Simulation summary

Q³ α-cristobalite SiO2(101) surface (4.9 SiOH nm⁻²), band of the O-H stretch of OH bonded to Si (2 modes per cell) at the reacting site before the step Hf-O-H* + ZrCl4 → Hf-O-ZrCl3* + HCl (earlier: HfCl4 binds at O-H and loses Cl as HCl, then H2O replaces the grafted group's Cl with OH, releasing HCl (three times)), cell area 1.6 nm² by rev-vdW-DF2 (remark: not checked against measurements) -> out-of-plane IR intensity per cell 7.5 km/mol
low-density a-InGaZnO4 (ρ = 4.75 g/cm³), O atom (bonded to 1 In and 3 Zn; 3.28 Å from the defect) at an O vacancy (charge 0; the missing O was bonded to 1 In, 1 Ga and 1 Zn; nearest metals In at 1.6 Å, Ga at 1.7 Å, Zn at 1.8 Å, In at 3.7 Å and Zn at 4.0 Å) by r2SCAN (remark: such values missed their lab check; a learned potential made the glass) -> NQCC C_Q for ¹⁷O 1.80 MHz, EFG asymmetry parameter η 0.66